Calculated properties

formula	space group	case	theory	remark	γ_surf [J/m^2]
YZnNiGe2	I-4m2	(100) surface, 8.0 Å film	DFT-LDA	doubtful: it includes the strain energy of another functional's geometry	1.53